initially bare TiN(100), then modified (N replaced by 3 Cl: 2.8 per nm²), recoil ejection of TiCl from the surface, kick along the outward normal to the group TiCl as a whole with ligands that it shared with its neighbours, which has 1 Ti-N, 3 Ti-Cl and 1 Cl-Ti bonds to the surface and whose Ti lies 0.48 Å below the highest atom, 0.71 nm² cell at 0 K; r2SCAN meta-GGA; mean Bader charge of the Cl bonded to it (before the kick) -0.66 e; mean Bader charge of the N bonded to it (before the kick) -1.85 e; mean Bader charge of the Ti bonded to it (before the kick) 1.81 e